With LAK on r²SCAN geometries, we obtain for a Zn atom (bonded to 3 O and 1 H; to 4 O without the defect; 2.05 Å from the defect) at an O vacancy holding two H (charge +2; as one H on metal and a hydroxyl; the missing O was bonded to 2 In and 2 Zn; nearest metals In at 2.0 Å, Zn at 2.2 Å, In at 2.4 Å, Zn at 2.7 Å and Zn at 3.1 Å) in amorphous mixed oxide of indium, gallium and zinc in the atomic proportions 3:1:1 (remark: such values missed their lab check; a learned potential made the glass) an electric quadrupole interaction constant C_Q(⁶⁷Zn) of 36.8 MHz.